antipolar orthorhombic (Pbca) Hf0.5Zr0.5O2 with Sr on 3.12% of the cation sites, compensating vacancies on 1.56% of the O sites and uncompensated vacancies on 1.56% of the O sites (stress-free, one quasi-random Zr16Hf15SrO62 cell) was studied in r2SCAN+rVV10, where its V/N_cation equals 33.57 Å^3. Within r2SCAN+rVV10, polar orthorhombic (Pca21) HfO2 with Sc on 6.25% of the cation sites and compensating vacancies on 1.56% of the O sites ((111) film at -3% biaxial strain, one quasi-random Hf30Sc2O63 cell, uniform polarization reversal through the tetragonal structure) is found to have a transition-state cell volume normalized per cation site of 32.60 Å^3 and a computed band gap (at the transition state) of 4.28 eV. Within r2SCAN+rVV10, Y- and F-doped o-Hf₀.₅Zr₀.₅O₂ (Pca2₁), Y on 12.5% of cation sites and F on 6.25% of anion sites (stress-free, one quasi-random Hf14Zr14Y4O60F4 cell, uniform polarization reversal with oxygen crossing the cation planes, through Pbcm) is found to have a transition-state cell volume normalized per cation site of 33.68 Å^3 and a computed band gap (at the transition state) of 4.52 eV. Within r2SCAN+rVV10, polar o-Hf₀.₇₅Zr₀.₂₅O₂ with 12.5% of the cations replaced by Ga and 3.12% of the O sites left vacant as compensation (stress-free, one quasi-random Hf21Zr7Ga4O62 cell) is found to have a V/N_cation of 33.15 Å^3 and a mean anion polar displacement (fluorite reference) of 0.194 Å.